Q: What does r2SCAN + one-dimensional multiphonon theory with HSE06 coupling give for an interstitial gold atom (Au_i) in GaN (spin magnetic moments of 0 and 1 μB in charge states +1 and 0, respectively, metastable in charge state +1) (remark: one vibration describes it poorly; other routes probably dominate; such values missed their lab check badly, and real capture can be far faster)?
A: The electron capture cross section by direct multiphonon emission at 300 K for the defect in charge state +1 is 3.6e-17 cm².